r2SCAN molecular dynamics run on hydroxylated m-HfO₂(1̄11) slab, 2.3 OH nm⁻² terminal and 2.3 OH nm⁻² bridging, one impact of a neutral 25 eV Ar atom, incident along the normal, aimed at a point 0.1 Å from the highest Hf atom, on a line that passes 1.78 Å from O 0.7 Å below the top and 0.10 Å from Hf 1.7 Å below the top, slab at 0 K, depths below the host's highest atom, negative above it (remark: the total energy wasn't well conserved; one trajectory, not a mean) finished: projectile kinetic energy at 1.2 fs = 25.03 eV, projectile kinetic energy at 7.1 fs = 25.04 eV, projectile kinetic energy at 13 fs = 24.90 eV, projectile kinetic energy at 18.9 fs = 23.82 eV, projectile kinetic energy at 26.2 fs = 13.10 eV, projectile kinetic energy at 30.2 fs = 1.22 eV